Q: What does BEEF-vdW on rev-vdW-DF2 geometries give for an ordered monolayer of the alcohol C8H18O (R-OH → RO* + H*, R = octyl, H* on a surface anion) on bare (110)-oriented RuO2 surface (5.1 molecules/nm², 2 per cell) (remark: not checked against measurements; r2SCAN+rVV10's magnetism here may be an artefact)?
A: The work function of the uncoated surface is 5.78 eV.

Q: What does HSE06 on r2SCAN+rVV10 geometries give for Sn-substituted Pca2₁ HfO2, 6.25% of cation sites (epitaxially strained to the (111) plane of the polar phase at 0% biaxial strain, in its own lowest-energy orientation, single Hf30Sn2O64 SQS) (remark: not checked against measurements)?
A: The highest filled level relative to the polar Pca21 film's (aligned at the anions) is 0.00 eV and the lowest empty level relative to the polar Pca21 film's (aligned at the anions) is 0.00 eV.

Q: What does LAK on r2SCAN geometries give for an O atom (bonded to 2 In, 1 Ga and 1 Zn; 3.28 Å from the defect) at an O vacancy holding two H (charge +2; as one H on metal and a hydroxyl; the missing O was bonded to 1 In, 2 Ga and 1 Zn; nearest metals Ga at 1.8 Å, Ga at 2.3 Å, In at 2.4 Å, Zn at 2.8 Å and Ga at 3.4 Å) in non-crystalline In–Ga–Zn oxide with [In]:[Ga]:[Zn] = 2:3:1 (remark: such values missed their lab check; a learned potential made the glass)?
A: The quadrupole coupling C_Q of ¹⁷O is 2.80 MHz.

Task: estimate the GGA-PBEsol result for the band of the O-H stretch of weakly hydrogen-bonded OH bonded to Si (the higher in wavenumber of 2 such; one mode per cell) at the reacting site after the step O-H* + RuCpEt(CO)2 → O-Ru(C5H5)(CO)2* + C2H6 on α-cristobalite SiO2(101) surface with 4.9 single silanol groups per nm² (1.6 nm² surface cell) (remark: not checked against measurements; the product may have lower forms).
Answer: infrared intensity (per cell, field normal to the surface) 77 km/mol

Task: estimate the HSE06 (partly with r2SCAN force constants) + T-matrix result for Ca on Si's site in 4H-SiC [P63mc] (4H polytype, quasi-cubic (k) Si site, charge -2) (remark: not checked against measurements; the defect's scattering is probably a little low; a charged defect's resonance can depend on the cell's size; from a small supercell, whose images affect the defect strongly).
Answer: lowest resonant phonon-scattering frequency (sharp or broad, from the scattering phase shifts) 4.9 THz

Q: What does r2SCAN with HSE06 band edges give for Ir_Ti in rhombohedral BaTiO3 (remark: spin-orbit coupling matters here, and is left out; less sure for a partly filled d or f shell; a charge may not be stable; the host's gap is unsure)?
A: The transition level above valence band (0/-1) is 1.94 eV and the transition level below conduction band (0/-1) is 2.02 eV.

Task: estimate the r2SCAN+rVV10 result for the reaction Si-O + H2 → Si-H + H-O of one molecule with one Si-O bond in amorphous Zn2SiO4 (at one 1.62 Å bond picked for a low transition state, with the attacked Si bonded to 4 O, and the leaving O to 1 Si and 2 Zn at angles of 120° and 141° to the bond) (remark: a learned potential made the glass).
Answer: zero-point correction to the energy of the molecule beside the bond before it reacts (relative to the free gas and the empty glass) 0.15 eV

Q: What does r2SCAN+rVV10//rev-vdW-DF2 give for the step CH3CH(CH3)OH* → CH3C(CH3)OH* + H* on DMPD-precovered Ru(0001) (1.3 DMPD/nm²) (1.59 nm² cell, dmpd: 2,4-dimethylpentadienyl) (remark: the same calculation in rev-vdW-DF2 missed its lab check on clean surfaces' barriers; any barrier to entering the layer is left out)?
A: The energy of the transition state relative to the gas-phase reactant is -0.14 eV.

Q: What does r²SCAN give for an O atom (bonded to 1 In and 2 Zn; to 1 In and 3 Zn without the defect; 3.80 Å from the defect) at interstitial H (charge +1; as a hydroxyl; nearest metals Zn at 2.3 Å, Zn at 2.4 Å, Zn at 2.5 Å, Zn at 2.8 Å and In at 3.3 Å) in a-InZnO (In:Zn = 1:3) (remark: such values missed their lab check; a learned potential made the glass; includes a lasting rearrangement of the glass; the sign means little, as η is near 1)?
A: The quadrupole coupling C_Q of ¹⁷O is -3.65 MHz and the field-gradient asymmetry η is 0.98.

Task: estimate the G0W0@ωB97X-D3(BJ)//ωB97X-D3(BJ) result for gaseous HfBr(NMe2)3 (name: bromotris(dimethylamido)hafnium) (remark: not checked against measurements).
Answer: binding energy of occupied level 1 (counted from the highest, with levels of like energy grouped) 8.5 eV, binding energy of occupied level 2 (counted from the highest, with levels of like energy grouped) 10.1 eV, binding energy of occupied level 3 (counted from the highest, with levels of like energy grouped) 10.8 eV, binding energy of occupied level 4 (counted from the highest, with levels of like energy grouped) 11.4 eV, binding energy of occupied level 5 (counted from the highest, with levels of like energy grouped) 11.5 eV and binding energy of occupied level 6 (counted from the highest, with levels of like energy grouped) 13.2 eV

Task: estimate the GGA-PBEsol result for the band of the bend of OH bonded to two Al (the 2nd highest in wavenumber of 3 such; one mode per cell) at the reacting site before the step Ru(dmbd)(CO)3 → Ru(dmbd)(CO)2* + CO (dmbd = 2,3-dimethylbutadiene) on hydroxylated α-Al2O3(0001) with a bridging OH density of 15.3 nm⁻² (1.4 nm² surface cell) (remark: not checked against measurements; less sure, as it couples to atoms that were held; rough, from few k-points).
Answer: infrared intensity (per cell, summed over both in-plane directions) 22 km/mol

Task: estimate the harmonic transition-state theory on rev-vdW-DF2 result for SiHCl3* → SiCl3* + H* on I-precovered, Si-terminated TaSi2(10-12) (6.5 I/nm²) (supercell area of 1.53 nm²) (remark: this method missed its lab check on clean surfaces' barriers; the surface itself rearranges; an adsorbed state may be short-lived; the barrier may be too high, as the path starts above the reactants' lowest state; the layer rearranges into a higher form than its reference, and a lower one may exist; the search may have missed a lower arrangement of the layer; may be too fast, as any rise to the separated fragments isn't counted).
Answer: log10 of the forward rate constant in s⁻¹ (200 °C) -19.7, log10 of the forward rate constant in s⁻¹ (300 °C) -14.3 and log10 of the forward rate constant in s⁻¹ (400 °C) -10.4

Q: What does r²SCAN give for tantalum impurity atoms dissolved in V2N [P-31m] (chemical potentials bounded by the elemental phases or spontaneous vacancy formation, competing compounds not considered) (remark: this method missed its lab check)?
A: The equilibrium activation energy of diffusion by V vacancies, from its most stable site (V-rich) is 5.33 eV and the equilibrium activation energy of diffusion by V vacancies, from its most stable site (N-rich) is 3.68 eV.

Q: What does HSE give for a Si dangling bond (backed by two O and one Si) with added NH2 near the interface of SiO2 on Si0.75Ge0.25(110) strained to Si (d_int = 1.4 Å (in a-SiO2, from interface #1)) (remark: one site in one model; the site was built around H, so may be tight; a lower structure may be missing; not checked against measurements)?
A: The binding energy (positive if bound) relative to a free NH2 radical (charge 0 before and after) is 4.32 eV, the binding energy (positive if bound) relative to a free NH2 radical (Fermi level at the VBM of Si0.75Ge0.25) is 3.98 eV, the binding energy (positive if bound) relative to a free NH2 radical (Fermi level at mid-gap of Si0.75Ge0.25) is 4.32 eV and the binding energy (positive if bound) relative to a free NH2 radical (Fermi level at the CBM of Si0.75Ge0.25) is 4.32 eV.

Q: What does r²SCAN give for anatase TiO2 (I41/amd) with Si at 1.56% of the Ti positions and a dopant density of 4.6 × 10²⁰ /cm³ (periodic neutral impurities, r2SCAN lattice of the undoped host, spin-orbit coupling neglected) (remark: not checked against measurements)?
A: The dopant scattering potential for electrons (rms matrix element times cell volume, between states 0.66 Å⁻¹ apart and 0.12 eV from the band edge) is 38 eV Å³.

Task: estimate the r²SCAN result for a regular Ge-Ge bond near the interface of nitrided GeO2 on Ge(001) (1.1 Å into the Ge from interface 2, at a site bonded to 3 Ge + 1 N) (remark: one site in one model; one charge is only metastable; the same calculation in HSE06 missed its lab check).
Answer: transition level above valence band of Ge (+2/0) -0.72 eV

Q: What does HSE give for defect complex V_O + 2 F near the heterointerface of a monoclinic HfO2(001) film on amorphous SiO2 (1.5 Å from interface 1, on the monoclinic HfO2 side) (remark: one site in one model)?
A: The net spin moment (charge state -2) is 0.00 μB.

Q: What does r²SCAN give for Sb migration by the interstitial mechanism in TiSi2 [Cmcm] (axes a < c < b)?
A: The magnetic moment of Sb (in the lowest state) is 0 μB, the relaxation volume (in the lowest state) is 30.8 Å³, the shortest Sb-Si distance (in the lowest state) is 2.60 Å and the shortest Sb-Ti distance (in the lowest state) is 2.67 Å.

Task: estimate the r²SCAN result for the recoil ejection of N from the surface of TiN(111), with a full layer of F in the places of the next N (N recoil perpendicular to and away from the surface, site 2.45 Å below the outermost atom, 6 N–Ti surface bonds, cell area 0.93 nm², 0 K).
Answer: mean length of its N-Ti bonds to the surface (before the kick) 2.05 Å, Bader charge of the kicked N (before the kick) -1.86 e and mean Bader charge of the Ti bonded to it (before the kick) 1.74 e

Task: estimate the transition-state theory with Eckart tunneling on CCSD(T)//ωB97X-D3(BJ) result for the homogeneous gas-phase protolytic reaction between Al(C2H5)2(CH3O) and CH3OH producing Al(C2H5)(CH3O)2 and C2H6 (remark: the same calculation in ωB97M-V missed its lab check on rates; overstated, as the saddle lies below the reactants).
Answer: log10 of the rate constant in cm³ molecule⁻¹ s⁻¹ (100 °C, high-pressure limit) -13.0, log10 of the rate constant in cm³ molecule⁻¹ s⁻¹ (200 °C, high-pressure limit) -13.4, log10 of the rate constant in cm³ molecule⁻¹ s⁻¹ (300 °C, high-pressure limit) -13.6 and log10 of the rate constant in cm³ molecule⁻¹ s⁻¹ (400 °C, high-pressure limit) -13.7

Task: estimate the r2SCAN+rVV10//rev-vdW-DF2 result for Si2H6 adsorbed on Ni-precovered (15.6 nm⁻²) Si-terminated NiSi2(111) (supercell area of 1.15 nm²) (remark: the same calculation in rev-vdW-DF2 missed its lab check on clean surfaces; the surface itself rearranges; an adsorbate has partly split; it binds differently on the clean surface).
Answer: change in adsorption energy from the clean surface (positive if weaker) -3.04 eV

Q: What does ωB97M-V//r2SCAN+rVV10 with a CCSD(T) cluster correction give for the ligand transfer F* + HBr → Br* + HF, which hands Br to a top Si atom (originally bonded to 3 N and 1 F) on (0001)-oriented β-Si3N4 with a mixed surface termination of F (6.0 per nm²) and NH (6.0 per nm²) (1.50 nm² supercell) (remark: not checked against measurements)?
A: The adsorption energy before reaction (negative if bound) is -0.27 eV, the reaction energy (from the separated reactants to the separated products) is 0.70 eV, the reaction energy (from the separated reactants to the adsorbed products, before desorption) is 0.51 eV and the desorption energy of the gaseous product is 0.19 eV.

Q: What does BEEF-vdW on rescaled rev-vdW-DF2 geometries give for outdiffusion of atomic oxygen at the silicon/titanium-terminated TiSi(210) surface (axes b < c < a, the most weakly bound atom of an adsorbed layer of 5.1 O atoms/nm² (5 per cell), with the others left on the surface, from its most stable site up to 2.15 Å deep to that on the surface) (remark: not checked against measurements; the saddle leads to a state with a displaced host atom)?
A: The overall barrier (without zero-point energy) is 0.50 eV.

Q: What does r²SCAN give for Ti2Ni-type Mg2Pd?
A: The lattice constant a is 12.023 Å.

Q: What does optB88-vdW//rev-vdW-DF2 give for the reaction SiF2* → SiF* + F* on Pt(111) (remark: the same calculation in rev-vdW-DF2 missed its lab check; the top lies below the separated reactants or products)?
A: The activation barrier from the adsorbed reactant is 1.69 eV and the energy of the transition state relative to the gas-phase reactant is -1.59 eV.

Q: What does r2SCAN+rVV10 give for Ba/Nb co-substituted Pca2₁ ZrO2 (Ba on 3.12% of cation sites, Nb on 6.25% of cation sites) (no applied stress, one quasirandom Zr29Nb2BaO64 supercell, single-domain homogeneous reversal by way of the T phase (P4_2/nmc))?
A: The volume per cation site (at the transition state) is 34.47 Å³ and the theoretical band gap (at the transition state) is 3.59 eV.

Q: What does PBEsol (partly with r2SCAN force constants) + T-matrix and Boltzmann transport give for B on Hf's site in monoclinic HfO2 [P21/c] (charge +3, B relaxed off the site, like an interstitial beside a vacancy, no free-carrier scattering, 1e20 defects/cm³, averaged over directions) (remark: the same calculation in r2SCAN missed its lab check on dopants that give free carriers; the defect's scattering is probably a little low; the host's anharmonic force constants fit less well than usual)?
A: The reduction of the lattice thermal conductivity at 300 K is 30 % and the added thermal resistivity at 300 K is 32 m K/kW.

Q: What does PBEsol ΔSCF on HSE06 geometries give for a Hf atom (bonded to 5 O at 2.00 to 2.19 Å and 1 N at 2.17 Å; bonded to the added N; 1.5 Å into the amorphous HfO2 from the interface) at N on O's site with added H (charge 0; 0.9 Å into the amorphous In3GaZn2O8 from the interface) in a stack of non-crystalline HfO2 layer over a non-crystalline In3GaZn2O8 underlayer (remark: atoms' shifts narrowly missed their lab check; one small model of the interface; the frozen core made Hf's shifts 21% too large in test molecules)?
A: The core-level Hf 4f binding-energy shift (relative to the same atom without the defect) is -0.04 eV, the initial-state part of the Hf 4f shift (relative to the same atom without the defect) is 0.01 eV and the final-state (screening) part of the Hf 4f shift (relative to the same atom without the defect) is -0.05 eV.

Q: What does r2SCAN-D4/SMD//B3LYP-D4 give for the aqueous reaction of water with the SiO2 model cluster Si(OH)3-OSi(OH)3 that breaks the Si–O bond (6 additional explicit water molecules, pure water, associative mechanism) (remark: this method missed its lab check; in ωB97M-V/SMD it lies below a neighboring minimum, so is no barrier from that side)?
A: The Gibbs energy of the first transition state relative to the separated reactants (Si-O forms, 25 °C) is 32.6 kJ/mol, the Gibbs energy of the second transition state relative to the separated reactants (H transfer, 25 °C) is 44.7 kJ/mol, the Gibbs energy of the third transition state relative to the separated reactants (H transfer, 25 °C) is 48.3 kJ/mol and the Gibbs energy of the fourth transition state relative to the separated reactants (Si-O breaks, 25 °C) is 52.9 kJ/mol.

Task: estimate the r2SCAN-D4/SMD//B3LYP-D4 result for the aqueous In(OH)F(H2O)-NHIn(OH)2(H2O) + HCl reaction (In–N cleavage, InN cluster model) (1 M pre-complexed etchant, +3 explicit H2O, new metal-ligand bond forms first) (remark: this method missed its lab check; the change with temperature is unreliable; the metal has fewer neighbors than in many solids, so may react far more easily than its film; the metal may hold too few waters; ωB97M-V's barriers on metals are below measured ones; forms with a further bridge, which can be much lower, were left out).
Answer: log10 of the Eyring rate per bond in s⁻¹ (80 °C, 1 mol/L of preassociated etchant) 4.0

Task: estimate the r2SCAN-D4/SMD//B3LYP-D4 result for the aqueous oxidation of the Si-H bond of SiH2(GeH3)-H (a cluster model of SiGe) by peracetic acid with HF (3 further explicit waters, etchant at 1 mol/L, its parts already together, an alternative to the lowest path found, one-step oxidation) (remark: this method missed its lab check).
Answer: Gibbs energy barrier at 25 °C (largest rise from the reactants or any minimum reached first) 80.5 kJ/mol

Task: estimate the ωB97M-V/SMD//B3LYP-D4 result for the aqueous cleavage of the Al-P bond of Al(OH)2(H2O)-PH2 (a cluster model of AlP) by H3PO4 (3 further explicit waters, etchant at 1 mol/L, a path on which the metal first binds the new group) (remark: this method missed its lab check; the metal has fewer neighbors than in many solids, so may react far more easily than its film; the metal may hold too few waters; ωB97M-V's barriers on metals are below measured ones).
Answer: Gibbs energy barrier at 25 °C (largest rise from the reactants or any minimum reached first) 32.1 kJ/mol and log10 of the Eyring rate per bond in s⁻¹ (25 °C, 1 mol/L of etchant) 7.2